Within PBEsol, GeSi3O8 (C2) (-1.2% uniaxial strain along [010]) is found to have a computed minimum direct band gap of 4.773 eV.
Ti2W3 (Fmmm) (-2.25% biaxial strain in the (010) plane) was studied in SCAN, where its DOS within ~0.2 eV of EF equals 1.024 states/eV per atom.